{"formula": "Ti2Mn2Co2SnGe", "sg": "P-4m2", "xc": "DFT (r2SCAN)", "atomic volume [Å³/atom]": 12.8}
{"formula": "AlZn2Te4", "sg": "P-42m, tetragonal", "case": "cadmium on the aluminum site, 1 in 4", "xc": "DFT (r2SCAN)", "lattice parameter along the a axis [angstrom]": 6.068, "lattice constant c [angstrom]": 5.819, "average nearest-neighbor distance at the 4-coordinate dopant site [angstrom]": 2.796, "ΔV/V (per-atom volumes) [%]": 0.766}